DFT results

HfTa₅Nb₆ (No. 71) by r2SCAN -> formation energy from the elements 0.0 eV atom⁻¹
Cd2NpMoO8 (Cmmm) by r²SCAN+U -> size of the spin moment per neptunium atom with spin-orbit interaction included 0.87 μ_B